tetragonal Ag1 Ca2 Ge1 [P4/mmm, no. 123] by DFT (r2SCAN) → reflectance (λ = 450 nm) 48 %, reflectance (λ = 550 nm) 65 %, reflectance (λ = 633 nm) 65 %, reflectance (λ = 650 nm) 66 %